Computed values

When the reactant complex of the gas-phase reaction Hf(CH3O)3Cp + Si(OH)(NH2)3 → Hf(OSi(NH2)3)(CH3O)3 + CpH (singlet; second reactant: a molecular model of a silanol on nitride; surface modeled: silicon nitride) is calculated with ωB97X-D3(BJ), the length of the Hf–C bond that is cleaved in the reaction is 2.53 angstrom, the Hf-C MBO (bond broken on reaction) is 1.61, the length of the H–O bond that is cleaved in the reaction is 0.99 angstrom, the H-O MBO (bond broken on reaction) is 0.85, the Hf-O bond distance (bond that forms during the reaction) is 3.84 angstrom and the Mayer bond order (MBO) of the Hf–O bond created during the reaction is 0.00.
When gaseous Hf(vinyl)Cl3⁺ (doublet, cation of: trichloro(vinyl)hafnium) is calculated with ωB97X-D3(BJ), the Hf–C interatomic distance (central atom to ligand) is 2.364 angstrom, the Hf–Cl interatomic distance (central atom to ligand) is 2.281 angstrom, the min ∠C-Hf-Cl is 103 deg, the widest angle at hafnium between Hf–C and Hf–Cl bonds is 104 deg, the minimum bond angle θ(Cl–Hf–Cl) is 114 deg and the largest ∠Cl–Hf–Cl is 115 deg.
When the transition state of the gas-phase reaction Hf(CH3)2Cp2 + SiF(OSiH3)3 → Hf(CH3)Cp2F + Si(CH3)(OSiH3)3 (singlet path; second reactant: a molecular model of a fluoride; surface modeled: silica) is calculated with ωB97X-D3(BJ), the interatomic distance R(Hf-C) of the cleaving bond is 2.31 angstrom, the MBO of the breaking Hf–C bond is 0.77, the interatomic distance R(Si-F) of the cleaving bond is 1.63 angstrom, the MBO of the breaking Si–F bond is 0.91, the Hf-F distance (forming bond) is 2.63 angstrom and the Mayer bond order of the forming Hf-F bond is 0.11.
When the gas-phase reaction HfCp2Cl2 + C6H5OH → Hf(OC6H5)CpCl2 + CpH (second reactant: a molecular model of a phenolic hydroxyl; surface modeled: an oxidised carbon mask, or a resist) is calculated with ωB97X-D3(BJ), the internuclear separation of the reacting Hf–C bond in the first reactant is 2.48 angstrom, the MBO(Hf–C) for the reacting bond in the first reactant is 1.80, the first reactant's Hirshfeld charge on hafnium is 0.51 e, the H–O bond length (reacting bond, second reactant) is 0.96 angstrom and the Mayer bond order (MBO) of the reactive H–O bond in the second reactant is 0.96.
We ran ωB97X-D3(BJ) on the transition state of the gas-phase reaction Hf(CH3O)3Cp + cyclo[NHSiH2NHSiH2] → Hf(NHSiH2NHSiH2(cyclo[CHCHCHCHCH]))(CH3O)3 (singlet path; second reactant: a molecular model of a silazane ring of two Si; surface modeled: silicon nitride) (remark: another of the model's groups binds in the highest saddle, which may lie too low) and found that its interatomic distance R(Hf-C) of the cleaving bond is 2.65 angstrom, its MBO of the breaking Hf–C bond is 0.38, its interatomic distance R(Si-N) of the cleaving bond is 1.88 angstrom, its MBO of the breaking Si–N bond is 0.76, its Hf-N distance (forming bond) is 2.23 angstrom and its Mayer bond order of the forming Hf-N bond is 0.53.
We ran ωB97X-D3(BJ) on the gas-phase reaction Hf(CH3O)3Cp + B(OH)(OSiH3)2 → Hf(OB(OSiH3)2)(CH3O)3 + CpH (second reactant: a molecular model of boron's hydroxyl; surface modeled: silica) and found that its internuclear separation of the reacting Hf–C bond in the first reactant is 2.51 angstrom, its MBO(Hf–C) for the reacting bond in the first reactant is 1.56, its first reactant's Hirshfeld charge on hafnium is 0.73 e, its H–O bond length (reacting bond, second reactant) is 0.96 angstrom and its Mayer bond order (MBO) of the reactive H–O bond in the second reactant is 0.91.
We ran PBE0-D3(BJ) on gaseous HfEt3 and found that its Hf-L bond length (L bound through C) is 2.184 angstrom, its IAO atomic charge at the Hf centre is 1.11 e and its atoms-in-molecules (AIM) charge of the central Hf atom is 1.71 e.
When the gas-phase reaction HfCp2Cl2 + cyclo[NHSiH2NHSiH2] → Hf(cyclo[NSiH2NHSiH2])CpCl2 + CpH (second reactant: a molecular model of a silazane ring of two Si; surface modeled: silicon nitride) is calculated with ωB97X-D3(BJ), the internuclear separation of the reacting Hf–C bond in the first reactant is 2.48 angstrom, the MBO(Hf–C) for the reacting bond in the first reactant is 1.80 and the first reactant's Hirshfeld charge on hafnium is 0.51 e.
We ran ωB97X-D3(BJ) on gaseous Hf(iPr)Cl3⁺ (doublet, cation of: trichloro(isopropyl)hafnium) and found that its Hf–C interatomic distance (central atom to ligand) is 2.383 angstrom, its Hf–Cl interatomic distance (central atom to ligand) is 2.279 angstrom, its min ∠C-Hf-Cl is 100 deg, its widest angle at hafnium between Hf–C and Hf–Cl bonds is 110 deg, its minimum bond angle θ(Cl–Hf–Cl) is 111 deg and its largest ∠Cl–Hf–Cl is 115 deg.
We ran ωB97X-D3(BJ) on the gas-phase reaction HfCpCl3 + cyclo[NHSiH2NHSiH2] → Hf(NHSiH2NHSiH2(cyclo[CHCHCHCHCH]))Cl3 (second reactant: a molecular model of a silazane ring of two Si; surface modeled: silicon nitride) and found that its internuclear separation of the reacting Hf–C bond in the first reactant is 2.47 angstrom, its MBO(Hf–C) for the reacting bond in the first reactant is 1.82 and its first reactant's Hirshfeld charge on hafnium is 0.56 e.
When the gas-phase reaction Hf(CH3)2Cp2 + SiH3OH → Hf(OSiH3)(CH3)Cp2 + CH4 (second reactant: a molecular model of a lone silanol, in its smallest model; surface modeled: silica) is calculated with ωB97X-D3(BJ), the internuclear separation of the reacting Hf–C bond in the first reactant is 2.25 angstrom, the MBO(Hf–C) for the reacting bond in the first reactant is 1.07, the first reactant's Hirshfeld charge on hafnium is 0.53 e, the H–O bond length (reacting bond, second reactant) is 0.96 angstrom and the Mayer bond order (MBO) of the reactive H–O bond in the second reactant is 0.94.
When the gas-phase reaction HfCl4 + Si(CH3)(OSiH3)3 → Hf(CH3)Cl3 + SiCl(OSiH3)3 (second reactant: a molecular model of a methyl; surface modeled: a low-k organosilicate) is calculated with ωB97X-D3(BJ), the new Hf–C bond length in the first product is 2.17 angstrom, the Hf-C Mayer BO (bond formed, product 1) is 1.10, the q_Hirshfeld(Hf) in product 1 is 0.68 e, the length of the new silicon–chlorine bond in the second reaction product is 2.06 angstrom, the Mayer's bond order for the new silicon-chlorine bond in the second-listed product is 1.12 and the reaction-site Si charge in product 2 (Hirshfeld partitioning) is 0.57 e.